Computed values

Compound; Space group; Functional; DOS within ~0.4 eV of E_F [states/eV per atom]
GaPd2LaGe; P4/nmm; HISS; 0.521